Simulation summary

## amorphous InGaZnO4 of low density (5.24 g/cm³), O atom (bonded to 1 In, 1 Ga and 1 Zn; to 1 Ga and 2 Zn without the defect; 2.64 Å from the defect) at an O vacancy holding one H (charge +1; as H on metal; the missing O was bonded to 2 In and 2 Zn; nearest metals Zn at 1.7 Å, In at 2.3 Å, Zn at 2.4 Å, In at 2.8 Å and Zn at 4.3 Å)
LAK on r2SCAN geometries results
remark: such values missed their lab check; a learned potential made the glass; includes a lasting rearrangement of the glass
quadrupole coupling C_Q of ¹⁷O: 4.11 MHz